Calculations on Co7Pt6 in R-3m with r2SCAN yield a magnetic moment of 1.24 μB/atom.
With PBEsol, we obtain for CoFe3Si4 in P3 (remark: the magnetic order is undecided) a magnetic moment of 0.13 μB/atom.
With r2SCAN, we obtain for Mo5Si2As in Fmmm a magnetic moment of 0.00 μB/atom.
With r2SCAN, we obtain for sodium bismuth tungstate in P-1 a magnetic moment of 0.00 μB/atom.
Calculations on Mn3FeNi6 in Cm with r2SCAN yield a magnetic moment of 1.87 μB/atom.
With r²SCAN+rVV10, we obtain for Bi2Pt3Sb in P63/mmc a magnetic moment of 0.00 μB/atom.
Calculations on Nb2TiS6 in P-3m1 with vdW-DF3-opt2 yield a magnetic moment of 0.00 μB/atom.
With r2SCAN, we obtain for Be10Mn4MgAs10 in C2/m a magnetic moment of 0.00 μB/atom.
Calculations on Ga4Co2Mn in P4/mmm with r2SCAN (remark: the magnetic order is undecided) yield a magnetic moment of 0.00 μB/atom.
With r2SCAN, we obtain for SrCaNi2H6 in Fm-3m a magnetic moment of 0.00 μB/atom.
Calculations on Hf3Al7Si2 in I-4m2 with r2SCAN yield a magnetic moment of 0.00 μB/atom.
With r2SCAN, we obtain for Cs5SiBiAs2 in P21/m a magnetic moment of 0.00 μB/atom.
Calculations on Zn4Rh2K2As5 in I4/mmm with r2SCAN yield a magnetic moment of 0.00 μB/atom.
Calculations on TcVS4 in Pbcm with r²SCAN+rVV10 yield a magnetic moment of 0.00 μB/atom.
As measured, Ni3Fe (Cu3Au type, Pm-3m) has a saturation moment per atom of 1.2 μB (0 K, ordered state). Calculations on Ni3Fe in P63/mmc with r2SCAN yield a magnetic moment of 1.31 μB/atom.
With r2SCAN, we obtain for Ti5Pb3Ba3GeO18 in Cm a magnetic moment of 0.00 μB/atom.